At the r2SCAN with spin–orbit coupling level, electrons in Cu2HgO4 (I41/a) (remark: The undoped crystal's own electrons and holes change the coefficient by 10 μV/K or more up to 10¹⁹ per cm³ at 600 K and up to 10²⁰ at 900 K, and the second set's often at heavier doping and lower temperature too. Those values hang on the gap, and on giving electrons and holes the same relaxation time. r2SCAN usually makes a gap too narrow. HSE06 gives these bands a gap of 1.58 eV) shows a Seebeck coefficient at room temperature and a carrier concentration of 1e+18 cm⁻³ of -592 μV/K, a Seebeck coefficient at room temperature and a carrier concentration of 1e+19 cm⁻³ of -395 μV/K, a Seebeck coefficient at room temperature and a carrier concentration of 1e+20 cm⁻³ of -208 μV/K and a Seebeck coefficient at room temperature and a carrier concentration of 1e+21 cm⁻³ of -63 μV/K. According to r2SCAN with spin–orbit coupling, holes in tetragonal SrHfO3 (I4/mcm) has a Seebeck coefficient at room temperature and a carrier concentration of 1e+18 cm⁻³ of 723 μV/K, a Seebeck coefficient at room temperature and a carrier concentration of 1e+19 cm⁻³ of 525 μV/K, a Seebeck coefficient at room temperature and a carrier concentration of 1e+20 cm⁻³ of 333 μV/K and a Seebeck coefficient at room temperature and a carrier concentration of 1e+21 cm⁻³ of 163 μV/K.